First-principles data

At the LC-ωPBE-D3(BJ)/SMD//B3LYP-D4 with no outer waters level, the aqueous conversion of [Fe(CH2N5)(OH)(H2O)4] (octahedral, quintet, ligand bound by 1 ring N) to [Fe(CH2N5)(OH)(H2O)2] (tetrahedral, quintet, ligand bound by 1 ring N) (balanced by liquid water; ligand, in any protonation state: 5-aminotetrazolate) (remark: not checked against measurements) shows a standard Gibbs free energy change at 25 °C of -9.4 kJ/mol.